Computed values

Compound	System	Method	Remark	log k (base 10, k in s⁻¹) for the surface reaction from the adsorbed state at 250 °C
clean ruthenium (0001) surface	reaction HfCl4 → HfCl3* + Cl* at a full inhibitor layer of ethanol (bound by EtOH → C2H5O* + ½ H2; 5.7 per nm²), 10 Pa gas pressure, 1.57 nm² cell	transition-state theory on rev-vdW-DF2//r2SCAN+rVV10	not checked against measurements; a higher saddle may lie on the way; from a constrained structure, not a true saddle; the inhibitors move aside, over an unknown barrier; the top may be a constrained point on the way into the layer; with estimated vibrations	5.8